Computed values

compound	symmetry	case	functional	remark	result
alpha-Al2O3	-	iron atom occupying an aluminum lattice site, defect density 1e20 cm-3, +2 charge state, 3 unpaired spins, electron-phonon scattering not included	PBEsol (partly with r2SCAN force constants) + T-matrix and Boltzmann transport	the same calculation in r2SCAN missed its lab check on dopants that give free carriers; leaves out scattering by the defect's spin or reorientation	mean phonon-defect scattering rate from the mass change alone (2 THz) 0.10 ns⁻¹; mean phonon-defect scattering rate from the mass change alone (3 THz) 0.64 ns⁻¹; mean phonon-defect scattering rate from the mass change alone (4 THz) 2.9 ns⁻¹; mean phonon-defect scattering rate from the mass change alone (6 THz) 49 ns⁻¹; mean phonon-defect scattering rate from the mass change alone (8 THz) 66 ns⁻¹; mean phonon-defect scattering rate from the mass change alone (12 THz) 30 ns⁻¹
zinc-blende BN	-	germanium atom occupying a boron lattice site, defects of charge +1 at 1 × 10²⁰ cm⁻³, no scattering by free electrons or holes	HSE06 (partly with r2SCAN force constants) + T-matrix and Boltzmann transport	the same calculation in r2SCAN missed its lab check on dopants that give free carriers; from a small supercell, whose images affect the defect strongly	mean phonon-defect scattering rate from the mass change alone (3 THz) 0.66 ns⁻¹; mean phonon-defect scattering rate from the mass change alone (4 THz) 2.6 ns⁻¹; mean phonon-defect scattering rate from the mass change alone (6 THz) 31 ns⁻¹; mean phonon-defect scattering rate from the mass change alone (8 THz) 410 ns⁻¹; mean phonon-defect scattering rate from the mass change alone (12 THz) 110 ns⁻¹; mean phonon-defect scattering rate from the mass change alone (16 THz) 65 ns⁻¹
diamond cubic Si	-	thallium at a substitutional site, defects of charge -1 at 1 × 10²⁰ cm⁻³, no scattering by free electrons or holes	PBEsol (partly with r2SCAN force constants) + T-matrix and Boltzmann transport	the same calculation in r2SCAN missed its lab check on dopants that give free carriers	mean phonon-defect scattering rate from the mass change alone (1 THz) 1.9 ns⁻¹; mean phonon-defect scattering rate from the mass change alone (1.5 THz) 23 ns⁻¹; mean phonon-defect scattering rate from the mass change alone (2 THz) 460 ns⁻¹; mean phonon-defect scattering rate from the mass change alone (3 THz) 72 ns⁻¹; mean phonon-defect scattering rate from the mass change alone (4 THz) 49 ns⁻¹; mean phonon-defect scattering rate from the mass change alone (6 THz) 60 ns⁻¹
3C-CSi	-	lanthanum atom occupying a silicon lattice site, defects of charge -1 at 1 × 10²⁰ cm⁻³, no scattering by free electrons or holes	HSE06 (partly with r2SCAN force constants) + T-matrix and Boltzmann transport	the same calculation in r2SCAN missed its lab check on dopants that give free carriers; from a small supercell, whose images affect the defect strongly	mean phonon-defect scattering rate from the mass change alone (2 THz) 1.4 ns⁻¹; mean phonon-defect scattering rate from the mass change alone (3 THz) 13 ns⁻¹; mean phonon-defect scattering rate from the mass change alone (4 THz) 120 ns⁻¹; mean phonon-defect scattering rate from the mass change alone (6 THz) 240 ns⁻¹; mean phonon-defect scattering rate from the mass change alone (8 THz) 75 ns⁻¹; mean phonon-defect scattering rate from the mass change alone (12 THz) 61 ns⁻¹
zinc-blende AlAs	F-43m	titanium atom occupying an aluminum lattice site, defects of charge +1 at 1 × 10²⁰ cm⁻³, no scattering by free electrons or holes	PBEsol (partly with r2SCAN force constants) + T-matrix and Boltzmann transport	the same calculation in r2SCAN missed its lab check on dopants that give free carriers	mean phonon-defect scattering rate from the mass change alone (0.5 THz) 0.0016 ns⁻¹; mean phonon-defect scattering rate from the mass change alone (1 THz) 0.031 ns⁻¹; mean phonon-defect scattering rate from the mass change alone (1.5 THz) 0.23 ns⁻¹; mean phonon-defect scattering rate from the mass change alone (2 THz) 1.7 ns⁻¹; mean phonon-defect scattering rate from the mass change alone (3 THz) 5.7 ns⁻¹; mean phonon-defect scattering rate from the mass change alone (4 THz) 4.3 ns⁻¹
β-Ga2O3	-	calcium atom occupying a gallium lattice site, Ga_oct site, charge state -1, n_def = 1 × 10²⁰ cm⁻³, scattering by free carriers not included	HSE06 (partly with r2SCAN force constants) + T-matrix and Boltzmann transport	the same calculation in r2SCAN missed its lab check on dopants that give free carriers; the longest shear waves are probably too slow	mean phonon-defect scattering rate from the mass change alone (1 THz) 0.014 ns⁻¹
B1 MgO	-	cobalt atom occupying a magnesium lattice site, charge q = 0, 2S = 3, n_def = 1×10²⁰ cm⁻³	r2SCAN + T-matrix and Boltzmann transport	this method missed its lab check; leaves out scattering by the defect's spin or reorientation	mean phonon-defect scattering rate from the mass change alone (2 THz) 0.22 ns⁻¹; mean phonon-defect scattering rate from the mass change alone (3 THz) 1.5 ns⁻¹; mean phonon-defect scattering rate from the mass change alone (4 THz) 8.0 ns⁻¹; mean phonon-defect scattering rate from the mass change alone (6 THz) 150 ns⁻¹; mean phonon-defect scattering rate from the mass change alone (8 THz) 41 ns⁻¹; mean phonon-defect scattering rate from the mass change alone (12 THz) 18 ns⁻¹
wurtzite GaN	P63mc	Sr on Ga's site, charge -1, no free-carrier scattering, 1e20 defects/cm³	r2SCAN + T-matrix and Boltzmann transport	this method missed its lab check on dopants that give free carriers	mean phonon-defect scattering rate from the mass change alone (1 THz) 0.0031 ns⁻¹; mean phonon-defect scattering rate from the mass change alone (1.5 THz) 0.017 ns⁻¹; mean phonon-defect scattering rate from the mass change alone (2 THz) 0.058 ns⁻¹; mean phonon-defect scattering rate from the mass change alone (3 THz) 0.42 ns⁻¹; mean phonon-defect scattering rate from the mass change alone (4 THz) 3.1 ns⁻¹; mean phonon-defect scattering rate from the mass change alone (6 THz) 6.3 ns⁻¹
bixbyite In2O3	-	strontium atom occupying an indium lattice site, S6 site of the In sublattice, net charge -1, 1x10^20 defects per cm^3, ignoring scattering by free electrons and holes	r2SCAN + T-matrix and Boltzmann transport	this method missed its lab check on dopants that give free carriers	mean phonon-defect scattering rate from the mass change alone (0.5 THz) 0.00088 ns⁻¹; mean phonon-defect scattering rate from the mass change alone (1 THz) 0.014 ns⁻¹; mean phonon-defect scattering rate from the mass change alone (1.5 THz) 0.074 ns⁻¹; mean phonon-defect scattering rate from the mass change alone (2 THz) 0.27 ns⁻¹; mean phonon-defect scattering rate from the mass change alone (3 THz) 3.6 ns⁻¹; mean phonon-defect scattering rate from the mass change alone (4 THz) 6.3 ns⁻¹
B4 OZn	-	tin atom occupying a zinc lattice site, defects of charge +2 at 1 × 10²⁰ cm⁻³, no scattering by free electrons or holes	PBEsol (partly with r2SCAN force constants) + T-matrix and Boltzmann transport	the same calculation in r2SCAN missed its lab check on dopants that give free carriers; the change in the bonds probably reaches beyond the atoms calculated	mean phonon-defect scattering rate from the mass change alone (1.5 THz) 1.0 ns⁻¹; mean phonon-defect scattering rate from the mass change alone (2 THz) 5.9 ns⁻¹; mean phonon-defect scattering rate from the mass change alone (3 THz) 20 ns⁻¹; mean phonon-defect scattering rate from the mass change alone (4 THz) 14 ns⁻¹
cubic diamond (C)	-	lithium at a substitutional site, charge q = 0, 2S = 3, n_def = 1×10²⁰ cm⁻³	r2SCAN + T-matrix and Boltzmann transport	this method missed its lab check; leaves out scattering by the defect's spin or reorientation; rough, as an atom is too loosely held to be harmonic	mean phonon-defect scattering rate from the mass change alone (4 THz) 0.0074 ns⁻¹; mean phonon-defect scattering rate from the mass change alone (6 THz) 0.038 ns⁻¹; mean phonon-defect scattering rate from the mass change alone (8 THz) 0.12 ns⁻¹; mean phonon-defect scattering rate from the mass change alone (12 THz) 0.66 ns⁻¹; mean phonon-defect scattering rate from the mass change alone (16 THz) 2.7 ns⁻¹; mean phonon-defect scattering rate from the mass change alone (24 THz) 14 ns⁻¹
GaInO4Zn	R3m	gold atom occupying a zinc lattice site, modeled as ordered, q = +1 defects at 1E20/cm³, no phonon scattering by electrons or holes	r2SCAN + T-matrix and Boltzmann transport	this method missed its lab check on dopants that give free carriers; the real, disordered material conducts heat much less well	mean phonon-defect scattering rate from the mass change alone (0.5 THz) 0.022 ns⁻¹; mean phonon-defect scattering rate from the mass change alone (1 THz) 0.48 ns⁻¹; mean phonon-defect scattering rate from the mass change alone (1.5 THz) 4.6 ns⁻¹; mean phonon-defect scattering rate from the mass change alone (2 THz) 65 ns⁻¹; mean phonon-defect scattering rate from the mass change alone (3 THz) 44 ns⁻¹; mean phonon-defect scattering rate from the mass change alone (4 THz) 44 ns⁻¹
alpha-BeO	-	magnesium atom occupying a beryllium lattice site, defects of charge -2 at 1 × 10²⁰ cm⁻³, no scattering by free electrons or holes	PBEsol (partly with r2SCAN force constants) + T-matrix and Boltzmann transport	the same calculation in r2SCAN missed its lab check on dopants that give free carriers	mean phonon-defect scattering rate from the mass change alone (3 THz) 0.17 ns⁻¹; mean phonon-defect scattering rate from the mass change alone (4 THz) 0.61 ns⁻¹; mean phonon-defect scattering rate from the mass change alone (6 THz) 4.8 ns⁻¹; mean phonon-defect scattering rate from the mass change alone (8 THz) 31 ns⁻¹; mean phonon-defect scattering rate from the mass change alone (12 THz) 41 ns⁻¹; mean phonon-defect scattering rate from the mass change alone (16 THz) 65 ns⁻¹
ZB AsIn	-	antimony atom occupying an indium lattice site, defects of charge +2 at 1 × 10²⁰ cm⁻³, no scattering by free electrons or holes	HSE06 (partly with r2SCAN force constants) + T-matrix and Boltzmann transport	the same calculation in r2SCAN missed its lab check on dopants that give free carriers	mean phonon-defect scattering rate from the mass change alone (0.5 THz) 0.00021 ns⁻¹; mean phonon-defect scattering rate from the mass change alone (1 THz) 0.0060 ns⁻¹; mean phonon-defect scattering rate from the mass change alone (1.5 THz) 0.12 ns⁻¹; mean phonon-defect scattering rate from the mass change alone (2 THz) 0.20 ns⁻¹
cubic BAs	F-43m	P on As's site, neutral, 1e20 defects/cm³	HSE06 (partly with r2SCAN force constants) + T-matrix and Boltzmann transport	the same calculation in r2SCAN missed its lab check	mean phonon-defect scattering rate from the mass change alone (1.5 THz) 0.070 ns⁻¹; mean phonon-defect scattering rate from the mass change alone (2 THz) 0.22 ns⁻¹; mean phonon-defect scattering rate from the mass change alone (3 THz) 1.2 ns⁻¹; mean phonon-defect scattering rate from the mass change alone (4 THz) 4.3 ns⁻¹; mean phonon-defect scattering rate from the mass change alone (6 THz) 30 ns⁻¹; mean phonon-defect scattering rate from the mass change alone (8 THz) 52 ns⁻¹
AlSb	F-43m	C on Al's site, charge +1, no free-carrier scattering, 1e20 defects/cm³	r2SCAN + T-matrix and Boltzmann transport	this method missed its lab check on dopants that give free carriers	mean phonon-defect scattering rate from the mass change alone (0.5 THz) 0.0010 ns⁻¹; mean phonon-defect scattering rate from the mass change alone (1 THz) 0.019 ns⁻¹; mean phonon-defect scattering rate from the mass change alone (1.5 THz) 0.18 ns⁻¹; mean phonon-defect scattering rate from the mass change alone (2 THz) 0.98 ns⁻¹; mean phonon-defect scattering rate from the mass change alone (3 THz) 1.6 ns⁻¹
cubic InP	F-43m	antimony atom occupying an indium lattice site, defects of charge +2 at 1 × 10²⁰ cm⁻³, no scattering by free electrons or holes	PBEsol (partly with r2SCAN force constants) + T-matrix and Boltzmann transport	the same calculation in r2SCAN missed its lab check on dopants that give free carriers	mean phonon-defect scattering rate from the mass change alone (0.5 THz) 0.00023 ns⁻¹; mean phonon-defect scattering rate from the mass change alone (1 THz) 0.0059 ns⁻¹; mean phonon-defect scattering rate from the mass change alone (1.5 THz) 0.098 ns⁻¹; mean phonon-defect scattering rate from the mass change alone (2 THz) 0.43 ns⁻¹; mean phonon-defect scattering rate from the mass change alone (3 THz) 0.046 ns⁻¹
cubic BP	-	arsenic atom occupying a boron lattice site, defects of charge +2 at 1 × 10²⁰ cm⁻³, no scattering by free electrons or holes	HSE06 (partly with r2SCAN force constants) + T-matrix and Boltzmann transport	the same calculation in r2SCAN missed its lab check on dopants that give free carriers; from a small supercell, whose images affect the defect strongly	mean phonon-defect scattering rate from the mass change alone (1.5 THz) 0.16 ns⁻¹; mean phonon-defect scattering rate from the mass change alone (2 THz) 0.57 ns⁻¹; mean phonon-defect scattering rate from the mass change alone (3 THz) 4.2 ns⁻¹; mean phonon-defect scattering rate from the mass change alone (4 THz) 26 ns⁻¹; mean phonon-defect scattering rate from the mass change alone (6 THz) 250 ns⁻¹; mean phonon-defect scattering rate from the mass change alone (8 THz) 84 ns⁻¹
zinc-blende AsGa	-	palladium atom occupying a gallium lattice site, defects of charge -1 at 1 × 10²⁰ cm⁻³, no scattering by free electrons or holes	r2SCAN + T-matrix and Boltzmann transport	this method missed its lab check on dopants that give free carriers; rough, as its electronic state depends on the k-points; rough, as an atom is too loosely held to be harmonic; sensitive to a small gap between the defect's levels	mean phonon-defect scattering rate from the mass change alone (0.5 THz) 0.0032 ns⁻¹; mean phonon-defect scattering rate from the mass change alone (1 THz) 0.068 ns⁻¹; mean phonon-defect scattering rate from the mass change alone (1.5 THz) 0.68 ns⁻¹; mean phonon-defect scattering rate from the mass change alone (2 THz) 7.0 ns⁻¹; mean phonon-defect scattering rate from the mass change alone (3 THz) 6.9 ns⁻¹; mean phonon-defect scattering rate from the mass change alone (4 THz) 1.4 ns⁻¹
w-AlN	-	barium atom occupying an aluminum lattice site, defects of charge -1 at 1 × 10²⁰ cm⁻³, no scattering by free electrons or holes	HSE06 (partly with r2SCAN force constants) + T-matrix and Boltzmann transport	the same calculation in r2SCAN missed its lab check on dopants that give free carriers; from a small supercell, whose images affect the defect strongly	mean phonon-defect scattering rate from the mass change alone (2 THz) 3.0 ns⁻¹; mean phonon-defect scattering rate from the mass change alone (3 THz) 32 ns⁻¹; mean phonon-defect scattering rate from the mass change alone (4 THz) 320 ns⁻¹; mean phonon-defect scattering rate from the mass change alone (6 THz) 120 ns⁻¹; mean phonon-defect scattering rate from the mass change alone (8 THz) 59 ns⁻¹; mean phonon-defect scattering rate from the mass change alone (12 THz) 72 ns⁻¹
cassiterite (O2Sn)	-	gallium atom occupying a tin lattice site, defects of charge -1 at 1 × 10²⁰ cm⁻³, no scattering by free electrons or holes	r2SCAN + T-matrix and Boltzmann transport	this method missed its lab check on dopants that give free carriers	mean phonon-defect scattering rate from the mass change alone (1.5 THz) 0.13 ns⁻¹; mean phonon-defect scattering rate from the mass change alone (2 THz) 0.46 ns⁻¹; mean phonon-defect scattering rate from the mass change alone (3 THz) 3.2 ns⁻¹; mean phonon-defect scattering rate from the mass change alone (4 THz) 17 ns⁻¹; mean phonon-defect scattering rate from the mass change alone (6 THz) 30 ns⁻¹; mean phonon-defect scattering rate from the mass change alone (8 THz) 24 ns⁻¹
zinc-blende GeSi	F-43m	calcium atom occupying a germanium lattice site, ordered approximant, charge state q = -2, with Ca off-centering, 1 x 10^20 defects per cm³, electron–phonon scattering not included	r2SCAN + T-matrix and Boltzmann transport	this method missed its lab check on dopants that give free carriers; the real, disordered material conducts heat much less well; rough, as an atom is too loosely held to be harmonic	mean phonon-defect scattering rate from the mass change alone (0.5 THz) 0.0019 ns⁻¹; mean phonon-defect scattering rate from the mass change alone (1 THz) 0.032 ns⁻¹; mean phonon-defect scattering rate from the mass change alone (1.5 THz) 0.17 ns⁻¹; mean phonon-defect scattering rate from the mass change alone (2 THz) 0.65 ns⁻¹; mean phonon-defect scattering rate from the mass change alone (3 THz) 7.0 ns⁻¹; mean phonon-defect scattering rate from the mass change alone (4 THz) 25 ns⁻¹
monoclinic ZrO2	P21/c	Zn on Zr's site, charge -2, no free-carrier scattering, 1e20 defects/cm³	PBEsol (partly with r2SCAN force constants) + T-matrix and Boltzmann transport	the same calculation in r2SCAN missed its lab check on dopants that give free carriers; the host's anharmonic force constants fit less well than usual	mean phonon-defect scattering rate from the mass change alone (1.5 THz) 0.042 ns⁻¹; mean phonon-defect scattering rate from the mass change alone (2 THz) 0.14 ns⁻¹; mean phonon-defect scattering rate from the mass change alone (3 THz) 0.94 ns⁻¹; mean phonon-defect scattering rate from the mass change alone (4 THz) 3.1 ns⁻¹; mean phonon-defect scattering rate from the mass change alone (6 THz) 10 ns⁻¹; mean phonon-defect scattering rate from the mass change alone (8 THz) 12 ns⁻¹
zinc-blende ZnSe	F-43m	B on Zn's site, charge +1, no free-carrier scattering, 1e20 defects/cm³	PBEsol (partly with r2SCAN force constants) + T-matrix and Boltzmann transport	the same calculation in r2SCAN missed its lab check on dopants that give free carriers	mean phonon-defect scattering rate from the mass change alone (0.5 THz) 0.013 ns⁻¹; mean phonon-defect scattering rate from the mass change alone (1 THz) 0.26 ns⁻¹; mean phonon-defect scattering rate from the mass change alone (1.5 THz) 2.1 ns⁻¹; mean phonon-defect scattering rate from the mass change alone (2 THz) 13 ns⁻¹; mean phonon-defect scattering rate from the mass change alone (3 THz) 46 ns⁻¹